DFT results

r²SCAN+rVV10 run on hexagonal Nb6Se13Ti (space group #176) finished: crystallographic density D_x = 6.29 g/cc, energy above the lowest-energy combination of other phases = 17 meV/atom, E_coh per atom = 5.10 eV atom⁻¹, DOS at the Fermi level = 0.31 per eV per atom
DFT (PBEsol) run on VAs (space group P63/mmc) finished: total magnetic moment per atom = 0.00 μB/atom
r²SCAN+U run on CuMnCrO4 (space group P4122) finished: bulk modulus B = 179 GPa
r2SCAN meta-GGA run on calcium ferrite-type CaAl2O4 finished: crystallographic density D_x = 3.99 g/cc, energy above the lowest-energy combination of other phases = 32 meV/atom, E_coh per atom = 6.24 eV atom⁻¹; vs expt.: CaAl2O4 (orthorhombic): density 2.98 g/cm³ (single crystal)
HSE06 hybrid DFT run on orthorhombic AlCaLiN2 (space group #26) finished: theoretical band gap = 3.69 eV
r2SCAN meta-GGA run on tetragonal SSiTi (space group #129) finished: area-weighted mean surface energy from the Wulff construction = 0.72 J/m2, surface area fraction of the dominant form on the equilibrium crystal shape = 59 %, Wulff shape flatness = 3.2, elongation ratio of the Wulff shape = 1, equilibrium morphology sphericity = 0.74, 5 nm particle formation energy = -0.958 eV atom⁻¹
r²SCAN+rVV10 run on tetragonal Cu2MgS4Si (space group #121) finished: ΔE_f = -0.85 eV atom⁻¹
r2SCAN meta-GGA run on trigonal B3BrS4 (space group #152) finished: bulk modulus B = 3 GPa
r²SCAN with independent particles and HSE06's gap, at 589 nm run on ilmenite cadmium metastannate (space group #148), gap: HSE06, wavelength: 589, thickness: 500 finished: refractive index at 589 nm (for photon energies below the direct gap) = 2.04, birefringence at 589 nm (if below the direct band gap) = 0.024
HSE06 hybrid DFT run on Si2TeO7 (space group Pa-3) finished: theoretical band gap = 4.87 eV
r2SCAN meta-GGA run on trigonal B2N2O3SnTi (space group #149), neutral V_N center finished: vacancy-induced change in total magnetic moment = 1 Bohr magnetons
r2SCAN meta-GGA run on rhombohedral In2N3Nb2Ti2 (space group #166) finished: ΔE_f = -1.17 eV atom⁻¹
r2SCAN meta-GGA run on tetragonal CsFe2Os2Sc6Te2 (space group #123) finished: ΔE_f = -0.64 eV atom⁻¹
r²SCAN+D4 run on Ni3CrMo2O12 (space group P-1) finished: maximum local magnetic moment = 1.61 Bohr magnetons, μ_0M = 0.00 T, energy advantage of parallel spin alignment over the best alternative arrangement = -11 meV per magnetic atom
r2SCAN meta-GGA run on Mn2CrMo2O12 (space group Pbcn), (100) surface finished: E_surf = 0.25 J/m2
r2SCAN meta-GGA run on Y2ScO4 (space group Cmc21), neutral O vacancy, O-rich finished: formation energy = 6.44 eV
r²SCAN+rVV10 run on tetragonal CuHf4Pd (space group #123), neutral V_Cu center finished: vacancy-induced change in total magnetic moment = 0.00 Bohr magnetons
the study of a defect (r²SCAN+rVV10, against HSE06's band edges) run on trigonal Bi2Br3Cl3S3Se5W4 (space group #143), As_Se center finished: formation energy of the defect with the Fermi level at mid-gap, under growth conditions that favour it = 0.39 eV
r²SCAN+rVV10, without spin-orbit coupling, over all directions run on La3AgSiSe7 (space group P63) finished: conduction-band effective mass = 1.03 m0
r2SCAN meta-GGA run on orthorhombic B4Si2Ta3 (space group #71) finished: crystallographic density D_x = 11.02 g/cc, E_coh per atom = 7.04 eV atom⁻¹, DOS at the Fermi level = 0.222 per eV per atom
the study of a defect (r²SCAN+rVV10, against HSE06's band edges) run on orthorhombic AlInO3 (space group #62), V_O center finished: formation energy of the defect with the Fermi level at mid-gap, under growth conditions that favour it = 0.57 eV
r2SCAN meta-GGA run on tetragonal NaPd4Si4 (space group #97) finished: total magnetic moment per atom = 0.00 μB/atom
r2SCAN meta-GGA run on ZrGaGe2 (space group Cmcm), (131) surface finished: E_surf = 1.15 J/m2
G₀W₀@r²SCAN run on monoclinic Ge12O48PbSi11 (space group #5) finished: onset energy of fast electron-initiated impact ionization (G0W0) = 15.8 eV, hole energy at the onset of rapid impact ionization from G₀W₀ = 14.6 eV, G0W0 quasiparticle lifetime of electrons 15 eV above the conduction band minimum = 11.7 fs, theoretical E_g (G0W0, as used in the ionization rates) = 5.92 eV
r2SCAN meta-GGA run on cubic Ag2F6In2S (space group #227) finished: total magnetic moment per atom = 0.00 μB/atom
r²SCAN+rVV10 run on MgIn3As3Te (space group R3m) finished: crystallographic density D_x = 5.11 g/cc, energy above the lowest-energy combination of other phases = 34 meV/atom, E_coh per atom = 3.17 eV atom⁻¹
r2SCAN meta-GGA run on hexagonal Ca2O3Ti (space group #194) finished: maximum local magnetic moment = 0.46 Bohr magnetons, μ_0M = 0.00 T, energy advantage of parallel spin alignment over the best alternative arrangement = -5.8 meV per magnetic atom
r2SCAN meta-GGA run on orthorhombic Ni4ScSi (space group #66) finished: shear modulus G = 83 GPa, E = 216 GPa
r2SCAN meta-GGA run on orthorhombic OSbSi2Zr5 (space group #63) finished: volume = 17.8 Å³/atom
r2SCAN meta-GGA run on monoclinic Nb3O19P3Ti2 (space group #13) finished: bulk modulus B = 105 GPa
r²SCAN+rVV10 run on BaCu2SnSe4 (space group P3121) finished: shear modulus G = 23 GPa, E = 59 GPa
r2SCAN meta-GGA run on orthorhombic O5TiY2 finished: area-weighted mean surface energy from the Wulff construction = 1.06 J/m2, surface area fraction of the dominant form on the equilibrium crystal shape = 52 %, Wulff shape flatness = 1.25, elongation ratio of the Wulff shape = 1.11, equilibrium morphology sphericity = 0.86, 5 nm particle formation energy = -3.619 eV atom⁻¹